Task: estimate the r2SCAN with HSE06 band edges result for aluminum on the indium site (Al<sub>In</sub>) in cubic In<sub>2</sub>O<sub>3</sub> (at the 8a Wyckoff position with 6 O nearest neighbours, average distance 2.18 Å).
Answer: highest stable charge q 2 e and lowest stable charge state q 0.00 e

Task: estimate the DFT (r2SCAN) result for vacancy-compensated Al-doped Pca2₁ ZrO<sub>2</sub>, Al on 6.25% of cation sites and vacancies on 1.56% of O sites ((001) layer biaxially strained by -2%, one Zr<sub>30</sub>Al<sub>2</sub>O<sub>63</sub> quasirandom cell, no configurational averaging) (remark: not checked against measurements).
Answer: unit-cell parameter a 5.171 Å, b lattice parameter 4.953 Å and lattice constant c 5.142 Å

Task: estimate the B3LYP-D4/C-PCM result for the second intermediate in the aqueous cleavage of the Si-Si bond of SiF-Si across the dimer of a nine-atom cage cut from Si(100) and capped with H (a cluster model of silicon) by F⁻ (3 further explicit waters, etchant at 1 mol/L, associative path; at this point: with the bond broken and a new group on the center).
Answer: internuclear distance of the scissile Si–Si bond to the leaving group 4.874 Å

Task: estimate the PBEsol (partly with r2SCAN force constants) + T-matrix and Boltzmann transport result for Sb on Si's site in zinc-blende GeSi (F-43m) (ordered model, charge +1, no free-carrier scattering, 1e20 defects/cm³, 300 K, relaxation-time approximation) (remark: the same calculation in r2SCAN missed its lab check on dopants that give free carriers; the real, disordered material conducts heat much less well).
Answer: vibrational frequency below which modes carry 50% of the phonon heat flux 1.4 THz and phonon MFP at 50% thermal conductivity accumulation 550 nm

Q: What does DFT (PBEsol) give for tetragonal (P42/nmc) Hf0.75Zr0.25O2 with uncompensated vacancies on 3.12% of the O sites (stress-free, one quasi-random Hf24Zr8O62 cell) (remark: the same calculation in r2SCAN+rVV10 missed its lab check)?
A: The ΔE relative to the polar Pca2_1 phase is 56.3 meV per formula unit.

Task: estimate the hybrid DFT (HSE06) result for platinum on the hafnium site (Pt<sub>Hf</sub>) in HfZrO<sub>4</sub> (Pc) (ordered alloy, ground-state structure in each charge state) (remark: the supercell may bias an open shell's anisotropy; not checked against measurements).
Answer: ∂E^f/∂ε<sub>biax</sub>, (001) plane, tensile ε > 0, q = +1, E<sub>F</sub> = VBM -50 meV/% and dE^f/dε under [100] uniaxial tension, charge state +1, E<sub>F</sub> = E<sub>V</sub> -89 meV/%

Q: What does r2SCAN + T-matrix and Boltzmann transport give for a zinc interstitial defect (Zn<sub>i</sub>) in 2H-AlN (direction-averaged, at a neutral defect density of 1e20 cm^-3) (remark: this method missed its lab check)?
A: The κ<sub>L</sub> reduction at room temperature is 67 % and the Δ(1/κ) at room temperature is 5.9 m K/kW.

Task: estimate the rev-vdW-DF2 result for the reaction CH<sub>2</sub>C(C)C(C)CHO* + O* → CH<sub>2</sub>C(C)C(C)CO* + OH* on the Ru(0001) surface (remark: not checked against measurements).
Answer: reaction energy for separately adsorbed reactants and products 0.90 eV

Task: estimate the r2SCAN+rVV10 result for the etch step (*Si)(*SiH)2SiH + HF(g) → (*SiH)2SiHF + *SiH (HF breaking the Si-Si back bond) on Si(110), with one H on each top Si atom (1.25 nm² cell) (remark: its k-points omit Γ, so the gap may be too wide).
Answer: slab HOMO energy vs. vacuum before the reaction step -5.31 eV and E<sub>LUMO</sub> − E<sub>vac</sub> of the slab before reaction -3.23 eV

Q: What does rev-vdW-DF2 on r2SCAN+rVV10 geometries give for the reaction Hf-O + NH3 → Hf-NH2 + H-O of one molecule with one Hf-O bond in HfSiO<sub>4</sub> in non-crystalline form (attack on the Hf of one HfO6 unit, at a 1.97 Å bond selected for a low-lying TS and product, leaving O shared by 2 Hf at an angle of 107°) (remark: not checked against measurements; a learned potential made the glass; other bonds change too; the search is unsure in glasses with a metal)?
A: The E(pre-reaction complex) − E(empty glass) − E(free molecule) is -1.51 eV.

Task: estimate the DD-RSH-CAM + a hydrogenic model with r2SCAN's band mass result for Si on Te's site in alpha-GeTe (R3m) (remark: spin-orbit coupling matters here, and is left out; this method missed its lab check).
Answer: (0/1-) level relative to the valence band maximum 0.00 eV, (0/1-) level's depth below the conduction band minimum 0.55 eV, (1-/2-) level relative to the valence band maximum 0.00 eV and (1-/2-) level's depth below the conduction band minimum 0.55 eV

Q: What does HSE06 on r2SCAN+rVV10 geometries give for polar orthorhombic (Pca21) ZrO2 with Ge on 6.25% of the cation sites ((001) film at -2% biaxial strain, one quasi-random Zr30Ge2O64 cell, uniform polarization reversal with the polar and spacer layers swapping roles)?
A: The calculated band-gap energy (at the transition state) is 5.6 eV.

Task: estimate the DFT (PBEsol) result for scandium-doped wurtzite GaN (50% of cation sites) (stress-free, one Ga<sub>24</sub>Sc<sub>24</sub>N<sub>48</sub> SQS, most favourable unconstrained ferroelectric reversal path identified in a cell of 48 f.u.) (remark: not checked against measurements).
Answer: switching barrier E<sub>b</sub> 48.7 meV per formula unit

Q: What does LDA on PBEsol geometries give for randomly placed C atoms on Si sites in WSi<sub>2</sub> (I4/mmm) (c = 12.2/100 per lattice site, or 18% relative to Si sites only) (remark: the lattice partly rebuilt itself on relaxing; a cell changed shape, which a film might not allow; some light atoms bonded to each other)?
A: The Fermi-level DOS per atom is 0.31 states/(eV atom).

Task: estimate the HSE06 ΔSCF on r2SCAN+rVV10 geometries result for a C atom (bonded to 3 H and N; one of 3 alike) of gaseous (tert-butylimido)tris(ethylmethylamido)tantalum (Ta(NtBu)(NEtMe)3) (free gas-phase molecule) (remark: its lab check passed, but lacked some of these elements).
Answer: E<sub>B</sub>(C 1s) (E<sub>vac</sub> = 0, calibrated to one experimental line) 290.89 eV and ΔBE(C 1s) vs. gas-phase CH<sub>4</sub> (reference C bonded to 4 H) 0.05 eV

Task: estimate the hybrid DFT (HSE06) result for iridium on the silicon site (Ir<sub>Si</sub>) in low quartz (SiO<sub>2</sub>) (charge -3, spin 1, about C1 symmetry, nucleus: O with 1 Si at 1.56 Å and 1 Ir at 2.18 Å, 2.18 Å from the atom with the most spin) (remark: the ground state is unsure).
Answer: ¹⁷O A<sub>iso</sub> -58.1 MHz, ¹⁷O anisotropic hfi parameter (A∥ − a)/2 -9.30 MHz, electric quadrupole interaction constant eQV_zz/h of O-17 -3.88 MHz, quadrupole asymmetry parameter 0.62, atomic spin population (Voronoi partitioning) 0.150 electrons and s-projected spin magnetization within the atom's PAW sphere 0.014 electrons

Q: What does RPBE//rev-vdW-DF2 give for H atom transfer from adsorbed MoO(OH) to the Si-terminated Mo<sub>5</sub>Si<sub>3</sub>(110) surface, leaving MoO<sub>2</sub>* (remark: this method puts whole depositions too far uphill)?
A: The reaction energy for separately adsorbed reactants and products is -0.26 eV.

Task: estimate the PBEsol ΔSCF on r2SCAN+rVV10 geometries result for a Sn atom (bonded to 3 N and C) of gaseous tris(dimethylamido)(isopropyl)tin (Sn(iPr)(NMe2)3) (free gas-phase molecule).
Answer: core-level Sn 3d5/2 binding-energy shift (relative to Sn bonded to 4 C in gaseous SnMe4) -0.06 eV

Q: What does DFT (r2SCAN) give for an O atom (bonded to 4 In; 3.23 Å from the defect) at interstitial H (charge -1; as H on metal; nearest metals In at 1.9 Å, In at 2.2 Å, In at 2.5 Å, In at 3.4 Å and In at 3.6 Å) in amorphous In-Ga-Zn oxide (In:Ga:Zn = 10:1:1) (remark: such values missed their lab check; a learned potential made the glass; usually not the lowest form at this charge; includes a lasting rearrangement of the glass)?
A: The ¹⁷O quadrupole coupling C_Q (eQV_zz/h) is 1.83 MHz and the η (EFG) is 0.81.

Task: estimate the HSE06-D3//r2SCAN+rVV10 result for AlEt3 adsorbed on bare anatase TiO2(101) (adsorbed without dissociation, 0.86/nm²) (remark: not checked against measurements; counts from the monomer, though the vapour can be largely dimers; at best metastable, as a reacted form is lower in r2SCAN+rVV10).
Answer: energy of adsorption, negative when adsorption is favorable -2.17 eV

Task: estimate the ωB97M-V//r2SCAN+rVV10 result for the reaction MoO2(acac)2 → MoO2(acac)* + acac* (MoO2(acac)2 = bis(acetylacetonato)dioxomolybdenum) on a-WO<sub>3</sub> with 4.1 OH/nm² (W native oxide model) (A = 1.46 nm² per cell) (remark: r2SCAN+rVV10 missed its lab check on barriers; from a constrained structure, not a true saddle; one patch of a glass that a learned potential made).
Answer: activation energy from the adsorbed state 1.72 eV and saddle-point energy relative to the isolated reactants 0.31 eV

Q: What does hybrid DFT (HSE06) give for a native fluorine interstitial (F<sub>i</sub>) in fluorite CaF<sub>2</sub> (ground-state configuration in each charge state) (remark: the supercell may bias an open shell's anisotropy; not checked against measurements)?
A: The algebraically smallest eigenvalue of P<sub>ij</sub>, the elastic dipole tensor, in the 0 charge state (positive if the crystal expands) is 2.1 eV, the intermediate principal elastic dipole component, charge 0 (sign convention: positive = expansive) is 4.8 eV and the largest principal value of the elastic dipole tensor in charge state 0 (positive for lattice expansion) is 4.8 eV.

Task: estimate the DFT (PBEsol) result for Si on Al's site in a stack of amorphous Al<sub>2</sub>O<sub>3</sub> between W(110) electrodes with 6.2 more O per nm² (N = 8.8×10¹³ cm⁻², a-Al<sub>2</sub>O<sub>3</sub> site coordinated to 4 O, 3.1 Å from the electrode's outermost plane at interface 1) (remark: one site in one model).
Answer: change in the electrode's Bader electron count caused by the defect 0.43 and Bader effective charge of the Si atom (negative = electrons gained) 3.24 e

Task: estimate the CCSD(T)//ωB97X-D3(BJ) result for the electron-attachment-induced cleavage of vapor-phase SiHBr<sub>3</sub> into neutral SiBr<sub>3</sub> and the atomic hydrogen anion (remark: not checked against measurements).
Answer: thermodynamic threshold energy at 0 K 3.04 eV

Q: What does PBEsol on HSE06 geometries give for Cu on Ga's site in wurtzite GaN (P63mc) (charge 0, spin 1, about Cs symmetry, nucleus: N with 3 Ga at 1.95 to 1.96 Å and 1 Cu at 1.99 Å, 1.99 Å from the atom with the most spin, mean of 2 alike)?
A: The isotropic part of the nitrogen-14 hyperfine tensor is 12.3 MHz, the axial part b of the ¹⁴N hyperfine interaction (A∥ = a<sub>iso</sub> + 2b) is 6.01 MHz, the ¹⁴N nuclear quadrupole coupling constant is 1.11 MHz and the atomic spin population (Voronoi partitioning) is 0.284 electrons.

Q: What does rev-vdW-DF2 give for the reaction TaH* → Ta* + H* on N-terminated ε-TaN(10-11) (remark: this method missed its lab check)?
A: The forward activation barrier from the adsorbed reactant is 0.66 eV.

Task: estimate the HSE06 on r2SCAN+rVV10 geometries result for AlN in the flat-layer P6_3/mmc-type hexagonal structure (planarity imposed), with Zn on 25% and Hf on 25% of cation sites (σ = 0, single SQS configuration, Al<sub>24</sub>Zn<sub>12</sub>Hf<sub>12</sub>N<sub>48</sub>) (remark: not checked against measurements).
Answer: valence band top measured from that of the wurtzite phase, using anion alignment 0.53 eV and conduction band minimum relative to that of the wurtzite phase, anion-aligned -0.30 eV

Q: What does HSE06 + transition-state theory with a kT/h prefactor give for AsGaIn≡As• near Al<sub>2</sub>O<sub>3</sub> on As-terminated In<sub>0.5</sub>Ga<sub>0.5</sub>As(001) (1.4 Å into the In0.5Ga0.5As from interface 2, the lower As-terminated (001) face of In0.5Ga0.5As against Al2O3, total charge +1, reaction: As-H + H on an anion → bare As + H2) (remark: one path at one site in one model; the bonds that change differ from those named; more than one step, with one saddle converged; not checked against measurements)?
A: The log10 of the forward rate constant (s⁻¹) from the ZPE-corrected barrier at 125 °C is 1.5 and the log10 of the forward rate constant (s⁻¹) from the ZPE-corrected barrier at 400 °C is 6.4.

Task: estimate the PBE0-D3(BJ)/SMD//B3LYP-D4 result for the aqueous GeF<sub>3</sub>-OGe(OH)<sub>3</sub> + H<sub>2</sub>O<sub>2</sub> reaction (Ge–O cleaved, etchant O–O bond preserved, GeO<sub>2</sub> cluster model) (explicit solvation by 3 further H2O, 1 mol dm⁻³ etchant, by an associative mechanism) (remark: this method missed its lab check).
Answer: G(fifth intermediate, adduct) − G(separated reactants) at 25 °C 1.2 kJ/mol, ΔG‡ of the Ge-O bond-breaking transition state TS6 with respect to the separated reactants at 25 °C 6.5 kJ/mol and relative Gibbs energy of the post-reaction complex (25 °C, separated reactants as zero) -13.8 kJ/mol

Q: What does harmonic transition-state theory on rev-vdW-DF2 give for the reaction Al(N(CH3)2)2* + Ta(CH3)3Cl2* → Al(N(CH3)2)2Cl* + Ta(CH3)3Cl* on Al-terminated Al3Ta(110) (remark: this method missed its lab check on barriers; the program warned about an electronic state)?
A: The log10 of the backward rate constant in site⁻¹ s⁻¹ at 300 °C and unit coverages is -4.4.

Q: What does DFT (PBEsol) give for a gallium vacancy defect neighboring magnesium on the gallium site (Vac<sub>Ga</sub>–Mg<sub>Ga</sub>) in beta-Ga<sub>2</sub>O<sub>3</sub> (ground-state configuration along the migration path) (remark: the pair may not be bound; a rival form or path lies close; not checked against measurements)?
A: The trace of the relaxation volume tensor for q = -4, E<sub>F</sub> at the VBM is 8.5 Å³ and the relaxation volume at charge -4, Fermi level at the bottom of the conduction band is -20.7 Å³.

Q: What does a collision-limit estimate on PBE0-D3(BJ) with Lindemann falloff give for the gas-phase reaction Rh(MeCp)(chd) → Rh(MeCp) + chd (chd: 1,3-cyclohexadiene) (remark: not checked against measurements; the products need a change of spin)?
A: The log10(k<sub>max</sub> / s⁻¹) at 300 °C in 100 Pa N<sub>2</sub>, with k<sub>max</sub> an upper bound on the rate constant is -9.3.